Calculated properties

Within ωB97X, K2NiF4-type Ca2SiO4 (space group I4/mmm) (+2% biaxial strain in the (100) plane) is found to have a computed band gap of 11.25 eV.

Within r²SCAN, ordered Cd0.5Zn0.5O (space group I-42d) is found to have a lowest optical phonon at the zone centre (negative if imaginary) of 90.09 cm⁻¹.